Calculated properties

formula; case; functional; remark; result
free-standing ZrO₂ slab (parent phase: antipolar orthorhombic Pbca, orientation: (201), cation layers: 3); indexed with a = 10.1 Å, b = 5.3 Å, c = 5.1 Å, no adsorbates; r2SCAN+rVV10; "not checked against measurements; the film left that phase as it relaxed, and what it became depends on the search"; "average surface M–O_2c bond length 2.03 angstrom; average q_Bader of surface O bound to 2 cations -1.29 e; average surface M–O_3c bond length 2.16 angstrom; average q_Bader of surface O bound to 3 cations -1.30 e"
a free-standing (010) film of 6 cation layers cut from polar orthorhombic (Pca21) HfO2; polar axis c, at -1.5% biaxial strain, bare; r2SCAN+rVV10; not checked against measurements; "average surface M–O_2c bond length 2.02 angstrom; average q_Bader of surface O bound to 2 cations -1.27 e; average surface M–O_3c bond length 2.07 angstrom; average q_Bader of surface O bound to 3 cations -1.31 e; average surface M–O_4c bond length 2.19 angstrom; average q_Bader of surface O bound to 4 cations -1.34 e"
unsupported (101) nanosheet comprising 16 cationic layers of orthorhombic Pca21-Hf₀.₅Zr₀.₅O₂; [001] polar axis, Hf and Zr on alternating atomic planes, pristine surfaces; r2SCAN+rVV10; "not checked against measurements; it may have no barrier to the lower form; only metastable"; "average bond length of 2-fold coordinated O at the positive polar surface 2.00 angstrom; mean QTAIM charge of O with 2 nearest-neighbour cations at the polarisation's positive face -1.25 e; average bond length of 3-fold coordinated O at the positive polar surface 2.14 angstrom; mean QTAIM charge of O with 3 nearest-neighbour cations at the polarisation's positive face -1.32 e"